Computed values

compound & system & theory & remark & reaction energy of polarization switching, E$_{final}$ − E$_{initial}$, without dopant rearrangement [meV per formula unit] & half the switched polarization along c [μC/cm²] \\
\hline
Pca2₁ ZrO$_{2}$ with 6.25% In on cation sites, compensated by vacancies on 1.56% of O sites & (001) film at +2% biaxial strain, one quasi-random Zr30In2O63 cell, uniform polarization reversal through the tetragonal structure & r2SCAN+rVV10 & not checked against measurements; the tetragonal structure is no minimum here, so the path may pass by others & 2.1 & 42.1 \\
polar orthorhombic (Pca21) Hf0.5Zr0.5O2 with Ge on 3.12% of the cation sites and Ti on 3.12% of the cation sites & stress-free, one quasi-random Hf15Zr15GeTiO64 cell, uniform polarization reversal with the polar and spacer layers swapping roles & r²SCAN & not checked against measurements & -0.6 & 46.0 \\